Task: estimate the r2SCAN+rVV10 on rev-vdW-DF2 geometries result for an ordered monolayer of the aminosilane C14H16F17NSi (O-H* + R-SiMe2(NMe2) → O-SiMe2R* + HNMe2, R = 1H,1H,2H,2H-perfluorodecyl) on hydroxylated α-Al2O3(1-102) with 4.1 terminal and 4.1 bridging OH per nm² (2.74 molecules per square nanometre, with 2 in the computational cell) (remark: this kind of calculation missed its lab check; such changes were mostly too negative).
Answer: change in work function on coating (the step in the vacuum level, with no band bending) 1.02 eV

Task: estimate the one-shot HSE06 on r2SCAN+rVV10 orbitals and geometries result for a slab model of the monoclinic ZrO2 (111) surface (P21/c, free-standing, 6 cation layers) (bare, 1 La_Zr + 1 H_i per 49 Å² cell, dopants in the surface cation layer) (remark: the same calculation in r2SCAN+rVV10 missed its lab check).
Answer: segregation energy from the film's middle (negative if favorable) -2.671 eV per La

Task: estimate the r2SCAN+rVV10 result for the reaction Hf-O + CH3OH → Hf-OCH3 + H-O of one molecule with one Hf-O bond in HfSiO4 glass (attack at Hf in 6-fold O coordination, leaving O attached to 1 Si and 1 Hf with a bond angle of 164°, at one 2 Å bond selected for a low-energy TS) (remark: a learned potential made the glass; other bonds change too).
Answer: zero-point correction to the energy of the molecule beside the bond before it reacts (relative to the free gas and the empty glass) 0.14 eV, zero-point correction to the transition-state energy (relative to the free gas and the empty glass) 0.01 eV and zero-point correction to the reaction energy (from the free gas and the empty glass) 0.09 eV

Q: What does r2SCAN-D4/SMD//B3LYP-D4 with 12 explicit outer waters give for the aqueous equilibrium [Ce(H2O)9]⁴⁺ + C6H5O7³⁻ ⇌ [Ce(C6H5O7)(H2O)5]⁺ + 4 H2O (ligand, in any protonation state: citrate) (remark: the same calculation in ωB97M-V/SMD missed its lab check; the method's mean absolute error on like measurements is 2.9 log units)?
A: The log10 of the binding constant at 25 °C is 26.1.